HfO2 in Pca21, Ta on Hf's site next to Y on Hf's site by HSE06 hybrid DFT → metastable transition level above valence band (-1/-2) 5.41 eV, metastable transition level below conduction band (-1/-2) 0.68 eV